Calculations on the H-vacancy pair (H(i)–Va(Zn)) in monoclinic ZnGaInO4 (space group P2/m) (Ga and Zn ordered in rows, charge 0, spin 1/2, about C1 symmetry, nucleus: H with 1 O at 0.98 Å, part of the defect, 2.29 Å from the atom with the most spin) with HSE06 (remark: this charge is never the stable one) yield a ¹H HFC Axx (principal value of smallest magnitude) of -4.01 MHz, a ¹H hyperfine parameter A2 (principal values ordered by magnitude) of -5.92 MHz and a largest-magnitude principal value of the ¹H hyperfine tensor of 10.2 MHz.
With r2SCAN, we obtain for an O atom (neighbours Ga at 1.96 Å (which has 4 O), In at 2.11 Å (5 O), In at 2.16 Å (5 O), In at 2.65 Å (6 O); 1.96 Å from the defect) at an O vacancy (charge +2; the missing O was bonded to 3 In and 1 Ga; nearest metals In at 2.2 Å, In at 2.3 Å, In at 2.4 Å, Ga at 2.4 Å and In at 3.1 Å) in amorphous oxide with a metal composition of In:Ga:Zn = 4:1:1 (remark: such values missed their lab check; a learned potential made the glass) a ¹⁷O C_Q of 3.40 MHz and a quadrupolar asymmetry parameter ηQ of 0.55.
Calculations on the vacancy-Si pair (Va(C)–Si(C)) in 4H-SiC (4H polytype, charge 0, C1 symmetry, local vibrational mode: the highest of 2, in a phonon gap) with RPBE at r²SCAN's lattice (remark: its lab check passed, but had no case like this) yield a harmonic vibrational frequency of 645 cm⁻¹.
Calculations on a Gd substitutional on B in hexagonal BN with r²SCAN+rVV10 yield a d_min(Gd–N), q = +1 of 2.13 Å, a Gd displacement from the ideal lattice site, charge state +1 of 1.29 Å, a d_min(Gd–N), q = 0 of 2.13 Å, a Gd displacement from the ideal lattice site, charge state 0 of 1.10 Å, a d_min(Gd–N), q = -1 of 2.15 Å and a Gd displacement from the ideal lattice site, charge state -1 of 1.15 Å.